Calculated properties

Calculations on a Sr–Ta defect pair (Sr_Hf–Ta_Hf) in HZO [#7] (polar orthorhombic phase, Hf and Zr in alternate (001) planes, charge 0, spin 1/2, about C1 symmetry, nucleus: Sr with 8 O at 2.32 to 3.05 Å, part of the defect, 2.33 Å from the atom with the most spin) with r²SCAN on HSE06 geometries (remark: this charge is never the stable one; the sign means little, as η is near 1) yield a ⁸⁷Sr quadrupolar coupling constant C_Q of -40.9 MHz.

Calculations on a Na–Na defect pair (Na_Sr–Na_Sr) in antiferrodistortive STO (charge -1, spin 1/2, about C1 symmetry, nucleus: Sr with 12 O at 2.59 to 2.93 Å, 2.79 Å from the atom with the most spin) with PBEsol on HSE06 geometries (remark: this charge is never the stable one; some of the distortion may be the host's own) yield a ⁸⁷Sr quadrupolar coupling constant C_Q of -4.04 MHz and an atomic spin population (Voronoi partitioning) of -0.002 electrons.

Calculations on a Sr–Ta defect pair (Sr_Zr–Ta_Zr) in baddeleyite (zirconium dioxide) (charge -2, spin 1/2, about C1 symmetry, nucleus: Sr with 7 O at 2.29 to 2.48 Å, part of the defect, 3.36 Å from the atom with the most spin) with r²SCAN on HSE06 geometries yield a ⁸⁷Sr quadrupolar coupling constant C_Q of 42.9 MHz and an atomic spin population (Voronoi partitioning) of 0.000 electrons.